DFT results

When Fr3CsPt2H4 (Amm2, orthorhombic) (biaxial ε∥ = -1.5%, (100) plane) is calculated with DFT-HSE06, the distance from francium to the furthest atom in its first coordination sphere is 3.724 angstrom.